Task: estimate the DFT (PBEsol) result for MgS3Zn2(11-20) (P3m1) (5.8 Å slab).
Answer: mean nearest-neighbour distance 2.289 angstrom, z_max − z_min of the slab's atomic positions 4.228 angstrom and shortest interatomic contact 2.241 angstrom